Simulation summary

With PBE, we obtain for Mn4P (Pm-3m, #221) (remark: not the ground state) a density of 5.198 g/cm³, a mean distance to the nearest neighbour of 2.334 Å, a lattice constant a of 4.311 Å and a mean distance from the P site to its 6 nearest neighbours of 2.155 Å. With PBEsol, we obtain for InAl2AsP2 (Cm, #8) a density of 3.721 g/cm³, a mean distance to the nearest neighbour of 2.406 Å, a lattice constant a of 13.26 Å, a lattice constant b of 4.011 Å, a lattice constant c of 5.668 Å and a β of the conventional cell of 115.1 °. With r2SCAN, we obtain for Cd2SeTe (P-4m2, #115) a density of 5.601 g/cm³, a mean distance to the nearest neighbour of 2.718 Å, a lattice constant a of 4.498 Å, a lattice constant c of 6.323 Å and a shortest distance from Cd to another atom of 2.686 Å. Calculations on SrCaPb2S6 (I-42m, #121) with PBEsol yield a density of 4.569 g/cm³, a mean distance to the nearest neighbour of 2.564 Å, a lattice constant a of 6.889 Å, a lattice constant c of 11.25 Å and a mean distance from the S site to its 2 nearest neighbours of 2.572 Å. Experimentally, SnSe2 (trigonal, P-3m1) has a density of 6.01 g/cm³. With PBE+D3(BJ), we obtain for 4H-SnSe2 a density of 5.994 g/cm³, a mean distance to the nearest neighbour of 2.732 Å, a lattice constant a of 3.839 Å, a lattice constant c of 12.01 Å and a mean distance from the Se site to its 3 nearest neighbours of 2.733 Å. Calculations on cubic Ba2BiTaO6 (-0.5% biaxial strain in the (110) plane) with PBEsol yield a density of 8.015 g/cm³, a mean distance to the nearest neighbour of 2.221 Å, a shortest distance from Bi to its first shell of neighbours of 2.294 Å, a longest distance from Bi to its first shell of neighbours of 2.308 Å and a strain normal to the (110) plane of 0.476 %. With PBE, we obtain for TaSn (P-3m1, #164) a density of 10.04 g/cm³, a mean distance to the nearest neighbour of 2.776 Å, a lattice constant a of 4.436 Å, a lattice constant c of 5.816 Å and a mean distance from the Ta site to its 4 nearest neighbours of 2.859 Å. With PBE+D3(BJ), we obtain for W3NbSe2Te6 (Pm, #6) a density of 9.171 g/cm³, a mean distance to the nearest neighbour of 2.659 Å, a lattice constant a of 6.342 Å, a lattice constant b of 3.427 Å, a lattice constant c of 13.06 Å and a β of the conventional cell of 90.07 °. With PBE, we obtain for Cr6GaPb (Pm-3, #200) a density of 9.066 g/cm³, a mean distance to the nearest neighbour of 2.229 Å, a lattice constant a of 4.760 Å and a mean distance from the Cr site to its 14 nearest neighbours of 2.771 Å. As measured, Ge2Sb2Te5 (trigonal, P-3m1) has a density of 6.441 g/cm³ (X-ray density). Calculations on Ge2Sb2Te5 (P-1) with PBEsol yield a density of 6.341 g/cm³. With r2SCAN, we obtain for TaW2N3 (R32) a density of 15.67 g/cm³, a mean distance to the nearest neighbour of 2.202 Å, a lattice constant a of 5.008 Å, a lattice constant c of 8.644 Å and a mean distance from the W site to its 6 nearest neighbours of 2.205 Å. Calculations on WIrO4 (P-6m2, #187) with PBE+D3(BJ) yield a density of 10.23 g/cm³, a mean distance to the nearest neighbour of 2.074 Å, a lattice constant a of 2.885 Å, a lattice constant c of 9.910 Å and a mean distance from the Ir site to its 6 nearest neighbours of 2.080 Å. As measured, Co (P63/mmc) has a density of 8.9 g/cm³ (hexagonal, 298 K) and a = 2.5, c = 4.1 Å (hexagonal). With PBE, we obtain for hcp Co (P63/mmc, #194) a density of 9.038 g/cm³, a mean distance to the nearest neighbour of 2.475 Å, a lattice constant a of 2.492 Å, a lattice constant c of 4.027 Å and a mean distance from the Co site to its 12 nearest neighbours of 2.483 Å. Calculations on SnBi5 (P-62m, #189) with PBEsol yield a density of 10.89 g/cm³, a mean distance to the nearest neighbour of 3.414 Å and a mean distance from the Sn site to its 12 nearest neighbours of 3.452 Å. Experiment gives PdCu3 (Pm-3m) a = 3.65 Å (L1_2). With PBE, we obtain for L12 PdCu3 (started as P4/mmm (form 2)) a density of 9.564 g/cm³, a mean distance to the nearest neighbour of 2.632 Å, a lattice constant a of 3.722 Å and a shortest distance from Pd to another atom of 2.632 Å. With PBEsol, we obtain for Sc5Ga2N7 (C2/m, #12) a density of 5.113 g/cm³, a mean distance to the nearest neighbour of 2.181 Å, a lattice constant a of 13.69 Å, a lattice constant b of 3.125 Å, a lattice constant c of 7.585 Å and a β of the conventional cell of 112.3 °.